Si (Fd-3m) with In on 0.781% of the Si sites (3.9×10²⁰ cm⁻³), periodic array of neutral dopants, at the undoped r2SCAN lattice, no spin-orbit coupling
functional: DFT (r2SCAN)
remark: not checked against measurements
band velocity at E_F normalised to the undoped value after correction for band folding by the dopant array: 0.90
retained spectral weight (unfolded band, Fermi surface): 71 %
indium admixture in the band at the Fermi energy: 8.8 %
wavefunction weight of the undoped band on the replaced atom at k_F: 0.8 %

Zn-doped AlAs (F-43m, 6.8×10²⁰ cm⁻³, 3.12% of Al sites substituted), non-SOC calculation, ordered array of neutral impurities, host at its undoped r2SCAN lattice constants
functional: DFT (r2SCAN)
remark: not checked against measurements
band velocity at E_F normalised to the undoped value after correction for band folding by the dopant array: 0.99
retained spectral weight (unfolded band, Fermi surface): 84 %
zinc admixture in the band at the Fermi energy: 4.1 %
wavefunction weight of the undoped band on the replaced atom at k_F: 0.5 %